DFT results

* low-density a-InGaZnO₄ (ρ = 5.53 g/cm³), O atom (neighbours Zn at 1.98 Å (which has 4 O), Zn at 2.02 Å (4 O), In at 2.17 Å (5 O), In at 2.18 Å (6 O); 2.42 Å from the defect) at interstitial H (charge 0; as H on metal; nearest metals Zn at 1.8 Å, Zn at 1.8 Å, Zn at 3.4 Å, Zn at 3.4 Å and Ga at 3.5 Å): LAK on r2SCAN geometries (remark: a learned potential made the glass; this form is never the stable one in HSE06) isotropic ¹⁷O hyperfine coupling -43.8 MHz, principal ¹⁷O hyperfine value (smallest in size) -29.7 MHz, principal ¹⁷O hyperfine value (middle in size) -30.0 MHz, principal ¹⁷O hyperfine value (largest in size) -71.6 MHz
* non-crystalline In–Ga–Zn oxide with [In]:[Ga]:[Zn] = 2:1:3, O atom (neighbours Zn at 1.96 Å (which has 4 O), Zn at 1.98 Å (4 O), Zn at 2.15 Å (4 O), In at 2.22 Å (6 O); H at 2.28 Å; 2.28 Å from the defect) at interstitial H (charge 0; as H on metal; nearest metals Zn at 1.7 Å, In at 2.0 Å, Zn at 2.8 Å, Zn at 2.9 Å and Zn at 3.0 Å): r2SCAN meta-GGA (remark: a learned potential made the glass; the structure isn't a minimum in HSE06; this form is never the stable one in HSE06) isotropic ¹⁷O hyperfine coupling -32.9 MHz, principal ¹⁷O hyperfine value (smallest in size) -7.6 MHz, principal ¹⁷O hyperfine value (middle in size) -7.8 MHz, principal ¹⁷O hyperfine value (largest in size) -83.2 MHz
* amorphous GaZnO_x (Ga/Zn = 1/5), O atom (neighbours Ga at 1.85 Å (which has 3 O), Zn at 1.97 Å (4 O), Zn at 2.03 Å (4 O), Zn at 2.04 Å (4 O); 2.83 Å from the defect) at an O vacancy (charge +1; the missing O was bonded to 1 Ga and 2 Zn; nearest metals Ga at 1.7 Å, Zn at 1.9 Å, Zn at 2.0 Å, Ga at 3.1 Å and Zn at 3.2 Å): LAK on r2SCAN geometries (remark: not checked against measurements; a learned potential made the glass; this form is never the stable one in HSE06) isotropic ¹⁷O hyperfine coupling -41.3 MHz, principal ¹⁷O hyperfine value (smallest in size) -31.5 MHz, principal ¹⁷O hyperfine value (middle in size) -31.7 MHz, principal ¹⁷O hyperfine value (largest in size) -60.6 MHz
* non-crystalline In–Ga–Zn oxide with [In]:[Ga]:[Zn] = 1:1:2, O atom (neighbours Zn at 1.99 Å (which has 5 O), In at 2.15 Å (6 O), In at 2.16 Å (5 O); 3.19 Å from the defect) at an O vacancy holding one H (charge 0; as H on metal; the missing O was bonded to 1 In, 1 Ga and 2 Zn; nearest metals In at 2.0 Å, In at 2.0 Å, Zn at 2.1 Å, Ga at 2.6 Å and Zn at 3.3 Å): HSE06 on r2SCAN geometries (remark: not checked against measurements; a learned potential made the glass; it may ionize in a larger cell; this form is never the stable one in HSE06) isotropic ¹⁷O hyperfine coupling -47.8 MHz, principal ¹⁷O hyperfine value (smallest in size) -40.5 MHz, principal ¹⁷O hyperfine value (middle in size) -40.6 MHz, principal ¹⁷O hyperfine value (largest in size) -62.4 MHz
* amorphous GaZnO_x (Ga/Zn = 5/1), O atom (neighbours Ga at 1.87 Å (which has 3 O), Ga at 1.89 Å (5 O), Ga at 1.89 Å (5 O); 2.86 Å from the defect) at an O vacancy holding one H (charge 0; as H on metal; the missing O was bonded to 2 Ga and 1 Zn; nearest metals Ga at 1.6 Å, Ga at 1.8 Å, Zn at 2.2 Å, Ga at 2.9 Å and Ga at 3.1 Å): LAK on r2SCAN geometries (remark: not checked against measurements; a learned potential made the glass; it may ionize in a larger cell; this form is never the stable one in HSE06) isotropic ¹⁷O hyperfine coupling -63.9 MHz, principal ¹⁷O hyperfine value (smallest in size) -50.8 MHz, principal ¹⁷O hyperfine value (middle in size) -51.5 MHz, principal ¹⁷O hyperfine value (largest in size) -89.4 MHz
* Ga₂O₃ in the amorphous phase, O atom (neighbours Ga at 1.82 Å (which has 4 O), Ga at 1.85 Å (3 O), Ga at 2.18 Å (5 O); 2.17 Å from the defect) at an O vacancy holding one H (charge 0; as H on metal; the missing O was bonded to 3 Ga; nearest metals Ga at 2.2 Å, Ga at 2.4 Å, Ga at 2.6 Å, Ga at 3.1 Å and Ga at 3.3 Å): r2SCAN meta-GGA (remark: not checked against measurements; a learned potential made the glass; this form is never the stable one in HSE06) isotropic ¹⁷O hyperfine coupling -48.4 MHz, principal ¹⁷O hyperfine value (smallest in size) -37.3 MHz, principal ¹⁷O hyperfine value (middle in size) -38.3 MHz, principal ¹⁷O hyperfine value (largest in size) -69.5 MHz
* amorphous In-Zn oxide (In:Zn = 2:1), O atom (neighbours In at 2.10 Å (which has 6 O), In at 2.18 Å (6 O), In at 2.23 Å (6 O); 2.8 Å from the defect) at an O vacancy (charge +1; the missing O was bonded to 3 In; nearest metals In at 2.0 Å, In at 2.1 Å, In at 2.9 Å, In at 3.2 Å and In at 3.7 Å): r2SCAN meta-GGA (remark: not checked against measurements; a learned potential made the glass; it may ionize in a larger cell; this form is never the stable one in HSE06) isotropic ¹⁷O hyperfine coupling -61.5 MHz, principal ¹⁷O hyperfine value (smallest in size) -55.5 MHz, principal ¹⁷O hyperfine value (middle in size) -56.2 MHz, principal ¹⁷O hyperfine value (largest in size) -72.8 MHz
* amorphous In-Ga oxide (In:Ga = 1:5), O atom (neighbours Ga at 1.91 Å (which has 4 O), Ga at 1.97 Å (4 O), Ga at 2.10 Å (4 O); 1.66 Å from the defect) at an O vacancy (charge +1; the missing O was bonded to 3 Ga; nearest metals Ga at 1.8 Å, Ga at 1.8 Å, Ga at 2.0 Å, Ga at 3.3 Å and Ga at 3.5 Å): r2SCAN meta-GGA (remark: not checked against measurements; a learned potential made the glass; this form is never the stable one in HSE06) isotropic ¹⁷O hyperfine coupling -97.0 MHz, principal ¹⁷O hyperfine value (smallest in size) -86.0 MHz, principal ¹⁷O hyperfine value (middle in size) -87.0 MHz, principal ¹⁷O hyperfine value (largest in size) -117 MHz